r2SCAN gives hexagonal Pb2Be4O7 [P63mc] a calculated Eg of 2.9 eV. HSE06 gives CuSi2P3 [Cc] a calculated Eg of 1.0 eV. PBE0 predicts that trigonal BaSr7Ga4Nb4O24 [P3m1] has a calculated Eg of 5.6 eV. r2SCAN+rVV10 gives Ti3Ge [Pm-3m] a calculated Eg of 0.0 eV.